DFT results

Crystal; Case; Functional; Remark; Highest occupied level of the slab's upper half (relative to vacuum) [eV]; Lowest unoccupied level of the slab's upper half (relative to vacuum) [eV]
HCl/anatase-TiO2(001) (coverage 3.1 nm⁻², clean starting surface); 1.28 nm² supercell; r²SCAN+rVV10; "a rebuilt layer, which a real surface needn't reach; the starting surface has a lower form"; -8.20; -5.55